crystal, space group, case, functional, result
Ag2CoSn, "Pm, No. 6", -, DFT-PBE, N(E) within ~0.2 eV of E_F 0.773 states/eV per atom; spin polarisation of the electronic states near the Fermi level -58.47 %; maximum atom-resolved spin moment 1.583 μ_B
Sb2RuFeO6, "C2/m, No. 12", -, DFT-PBEsol, N(E) within ~0.2 eV of E_F 0.697 states/eV per atom; spin polarisation of the electronic states near the Fermi level -34.54 %; maximum atom-resolved spin moment 3.183 μ_B
fcc Cu, -, -, DFT-r2SCAN, N(E) within ~0.2 eV of E_F 0.283 states/eV per atom; avg. Fermi velocity v_F 11.51 10⁵ m/s
NaCl-type InTe, -, -2% uniaxial strain along [001], DFT-PBE, N(E) within ~0.2 eV of E_F 0.499 states/eV per atom; avg. Fermi velocity v_F 9.118 10⁵ m/s; uniaxial stress (tension positive) -1.656 GPa